## TaRuAl in I4mm
DFT-r2SCAN results
volume: 15 Å³ per atom

## NbCo2Si2 in I4/mmm
HISS results
volume: 12 Å³ per atom

## YPt5As in P4/mmm
AM05 results
density of states within about 0.2 eV of the Fermi level: 0.278 states/eV per atom

## Nb4B2SnTe in P-6m2, uniaxial [11-20] strain of -2.4%
DFT-PBEsol results
lowest optical phonon at the zone centre (negative if imaginary): 86.79 cm⁻¹

## YScTe in P4/nmm
DFT-HSE06 results
density of states within about 0.4 eV of the Fermi level: 0.678 states/eV per atom

## CeAu2Cd in Fm-3m
DFT-r2SCAN results
net magnetic moment: 0.2 μB per atom

## LaPt4Zn2 in I4/mmm, on the lattice of LaNi4Zn2
DFT-r2SCAN results
mean distance to the nearest neighbour: 2.562 Å
mean distance from the Pt site to its 11 nearest neighbours: 2.690 Å

## LiSrAs in P-6m2
PBEsol on HSE06 bands + spin-orbit coupling results
electron mobility at 300 K (mean over directions): 27.02 cm²/(V s)
electron mobility at 300 K (in the basal plane): 24.61 cm²/(V s)
electron mobility at 300 K (along c): 31.83 cm²/(V s)
hole mobility at 300 K (mean over directions): 44.80 cm²/(V s)
hole mobility at 300 K (in the basal plane): 57.32 cm²/(V s)
hole mobility at 300 K (along c): 19.75 cm²/(V s)